First-principles data

tetragonal HfP$_2$S$_8$ (P$\bar{4}$n2) | r2SCAN+rVV10 (remark: without LO-TO splitting) | highest optical phonon frequency at Γ 658 cm^-1
telluronevskite (Bi$_3$TeSe$_2$) | r2SCAN+rVV10 | relative change in cell parameter a (%) for a relative volume change of 1% 0.12 | percentage lattice strain Δc/c at 1% volume dilatation 0.75
trigonal Sr$_3$MgIr$_2$O$_9$ (strontium magnesium iridium oxide) (P$\bar{3}$m1) | r2SCAN (remark: has imaginary modes) | phonon ω$_{min}$ (imaginary modes negative) -128 cm^-1
orthorhombic SrCaMgSbAs (Cmc2$_1$), 300 K | r2SCAN+rVV10 | median mean free path (MFP) of heat-conducting phonons 30 nm | median v$_g$ (heat carriers) 2.1 km/s | median phonon lifetime (heat-carrying modes) 12 ps
monoclinic YIrO$_4$ (yttrium iridium oxide) (P2$_1$/c) | PBEsol+U | highest polar LO phonon frequency 723 cm^-1
monoclinic Ca$_2$RhZrO$_6$ (calcium rhodium zirconium oxide) (P2$_1$/c), 600 K | r2SCAN | ω at 50% κ$_{ph}$ accumulation (100 nm grains) 85 cm^-1 | ω at 90% κ$_{ph}$ accumulation (100 nm grains) 230 cm^-1
orthorhombic strontium trisulfide (Aea2), mobile holes (h⁺) | HSE06+SOC | thermopower S with 1e+18 carriers/cm³ at 900 K 598 μV/K | thermopower S with 1e+19 carriers/cm³ at 900 K 401 μV/K | thermopower S with 1e+20 carriers/cm³ at 900 K 211 μV/K | thermopower S with 1e+21 carriers/cm³ at 900 K 72 μV/K
monoclinic Bi$_2$Sn$_4$Se$_7$ (bismuth tin selenide) (C2/m), mobile holes (h⁺) | HSE06+SOC | thermopower S with 1e+18 carriers/cm³ at 900 K -42 μV/K | thermopower S with 1e+19 carriers/cm³ at 900 K -40 μV/K | thermopower S with 1e+20 carriers/cm³ at 900 K -19 μV/K | thermopower S with 1e+21 carriers/cm³ at 900 K 65 μV/K
half-Heusler ScAuSn (F-43m), at 600 K | r2SCAN | κ$_L$ 5.1 W/m-K | isotopically pure κ$_{ph}$ 5.1 W/m-K | lattice thermal conductivity of a polycrystal with 100 nm grains 3.1 W/m-K | lattice heat diffusivity 2.8 mm²/s | volumetric heat capacity at constant volume 1.82 MJ/(m³ K) | anharmonic linewidth/frequency (heat-capacity-weighted, %) 1.5
Cu4NiSi2S7 (P1) | r2SCAN | average frequency weighted by the Cu partial VDOS 122 cm^-1 | average frequency weighted by the Ni partial VDOS 165 cm^-1 | average frequency weighted by the Si partial VDOS 368 cm^-1 | average frequency weighted by the S partial VDOS 287 cm^-1
orthorhombic TaPt$_3$ intermetallic (Pmmn), 600 K | r2SCAN (remark: metallic, and in good metals electrons carry most of the heat; by r2SCAN, their part is 22 W/(m K) at 300 K; the lattice part leaves out scattering by electrons, so may be too high) | κ$_L$ 2.9 W/m-K | isotopically pure κ$_{ph}$ 2.9 W/m-K | lattice thermal conductivity of a polycrystal with 100 nm grains 2.6 W/m-K | lattice heat diffusivity 1.1 mm²/s | volumetric heat capacity at constant volume 2.64 MJ/(m³ K) | anharmonic linewidth/frequency (heat-capacity-weighted, %) 2.2
monoclinic CaH$_2$P$_4$O$_{12}$ (P2$_1$/c), 300 K | r2SCAN | ω at 50% κ$_{ph}$ accumulation (100 nm grains) 60 cm^-1 | ω at 90% κ$_{ph}$ accumulation (100 nm grains) 483 cm^-1
triclinic Rb$_4$CuSi$_2$O$_7$ (P$\bar{1}$) | r2SCAN | average frequency weighted by the Rb partial VDOS 85 cm^-1 | average frequency weighted by the Cu partial VDOS 209 cm^-1 | average frequency weighted by the Si partial VDOS 576 cm^-1 | average frequency weighted by the O partial VDOS 442 cm^-1
rhombohedral Mg$_3$Ga$_2$Se$_6$ (magnesium gallium selenide) (R3) | r2SCAN | NLO coefficient d$_{powder}$ 12.0 pm/V | maximum second-order NLO coefficient d for co-polarized fundamental and SH waves 16.1 pm/V | Miller δ 0.158 pm/V
monoclinic diyttrium trichloride (C2/m) | r2SCAN+SOC (remark: The undoped crystal's own electrons and holes change the coefficient by 10 μV/K or more up to 10¹⁸ per cm³ at 600 K and up to 10²⁰ at 900 K, and the second set's often at heavier doping and lower temperature too. Those values, of which some even have their sign reversed, hang on the gap, and on giving electrons and holes the same relaxation time. r2SCAN usually makes a gap too narrow. HSE06 gives these bands a gap of 1.22 eV) | undoped thermopower at 600 K with ∇T along the direction of best electrical conduction -559 μV/K | undoped thermopower at 900 K with ∇T along the direction of best electrical conduction -454 μV/K | undoped Seebeck coefficient along the second-best conducting direction at 600 K -351 μV/K | undoped Seebeck coefficient along the second-best conducting direction at 900 K -247 μV/K | Seebeck coefficient S of the undoped material at 600 K along the principal axis of lowest conductivity 24 μV/K | Seebeck coefficient S of the undoped material at 900 K along the principal axis of lowest conductivity 22 μV/K
BiAlSe3 (Ama2) | r2SCAN and r2SCAN+rVV10 (remark: signs depend on the cell's orientation) | electronic contribution to the electro-optic coefficient r42 -1.63 pm/V | electronic contribution to the electro-optic coefficient r51 -0.24 pm/V | electronic contribution to the electro-optic coefficient r23 -2.18 pm/V | electronic contribution to the electro-optic coefficient r33 1.03 pm/V | electronic contribution to the electro-optic coefficient r13 -0.22 pm/V
trigonal Sr$_3$Te$_2$S (P$\bar{3}$m1) | r2SCAN+rVV10 and r2SCAN | wavenumber ν̃ of the most intense IR line 164 cm^-1 | intensity of the strongest IR band 601 km/mol | total integrated IR intensity 1403 km/mol | highest polar LO phonon frequency 241 cm^-1
Sr4ZrN4 (P-1) | r2SCAN | mean atomic volume 19.8 A^3/atom
SrZrO3 (Pnma), at 300 K | r2SCAN | median mean free path (MFP) of heat-conducting phonons 21 nm | median v$_g$ (heat carriers) 3.2 km/s | median phonon lifetime (heat-carrying modes) 6.1 ps
columbite-type nickel(II) metavanadate, 300 K | r2SCAN+U | lattice thermal conductivity κ$_L$ of an individual 100 nm crystallite along the a axis 3.7 W/m-K | κ$_L$ along b in a single 100 nm grain 3.7 W/m-K | intragrain lattice thermal conductivity along c for a grain size of 100 nm 6.0 W/m-K
monoclinic La(SO$_4$)Cl (P2$_1$/c), 300 K | r2SCAN | frequency ω at which the normalized cumulative κ$_L$ reaches 50% 52 cm^-1 | frequency ω at which the normalized cumulative κ$_L$ reaches 90% 219 cm^-1
monoclinic calcium tetrafluoroborate (C2/m), conduction-band electrons | r2SCAN+SOC | thermopower S with 1e+18 carriers/cm³ at 300 K -457 μV/K | thermopower S with 1e+19 carriers/cm³ at 300 K -263 μV/K | thermopower S with 1e+20 carriers/cm³ at 300 K -99 μV/K | thermopower S with 1e+21 carriers/cm³ at 300 K -22 μV/K
cubic TiMnIrSi (titanium manganese iridium silicide) (F$\bar{4}$3m) | r2SCAN | ion-clamped dielectric constant 23.9 | phonon contribution to the static permittivity 25.5 | refractive index (RI) 4.89 | optical anisotropy Δn 0.000 | normal-incidence reflectance below the band gap 0.436 | electronic contribution to the polarizability 10.7 Å³ per formula unit
tetragonal ZnBeSe$_2$ (zinc beryllium selenide) (P$\bar{4}$m2), 300 K | r2SCAN | lattice thermal conductivity κ$_L$ of an individual 100 nm crystallite along the a axis 12 W/m-K | κ$_L$ along b in a single 100 nm grain 12 W/m-K | intragrain lattice thermal conductivity along c for a grain size of 100 nm 7.8 W/m-K